Computed values

We ran PBEsol+D3 on Ba4SiGeS4Se4 (space group Pm) (-1.5% uniaxial strain along [010]) and found that its calculated smallest direct gap is 2.069 eV.